Calculated properties

Zr₃Pd₃Zn₂ (space group P6₃/mcm) by r²SCAN -> L* value 81, CIE a* -1, CIE 1976 b* coordinate 5, C* 5
Sc₅HfPt₆ (space group Immm) by r²SCAN -> L* value 76, CIE a* -4, CIE 1976 b* coordinate 45, C* 45
Sc₂InAl₅ (space group Amm2) by r²SCAN -> L* value 81, CIE a* 2, CIE 1976 b* coordinate -2, C* 2
LaPd₃Rh₄O₁₂ (space group Im3̄) by r²SCAN -> L* value 66, CIE a* -3, CIE 1976 b* coordinate -6, C* 6
Y₄NiPt₃ (space group Pm) by r²SCAN -> L* value 76, CIE a* 1, CIE 1976 b* coordinate 2, C* 2
Mg3RhAu (space group Cmcm) by r²SCAN -> L* value 78, CIE a* 3, CIE 1976 b* coordinate -2, C* 3
NiCu4Sn (space group Pmmn) by r²SCAN -> L* value 83, CIE a* 0.00, CIE 1976 b* coordinate 4, C* 4
LaSc₃Au₂ (space group Pmc2₁) by r²SCAN -> L* value 77, CIE a* 0.00, CIE 1976 b* coordinate 4, C* 4